Compound & System & Method & d(Ge–Si) for the bond to the leaving group [Å] & Imaginary-mode frequency ν$_i$ (magnitude) [cm-1] & r(Ge–O, forming) [Å] & Angle between the incoming and leaving groups at the reaction center [deg] \\
\hline
the first transition state in the aqueous cleavage of the Ge-Si bond of Ge(SiH3)F2-SiH3 (a cluster model of SiGe) by water & 3 further explicit waters, in pure water, direct path with no adduct; at this point: Ge-O forms, Ge-Si breaks and H transfer & B3LYP-D4/C-PCM & 3.696 & 43 & 1.790 & 62 \\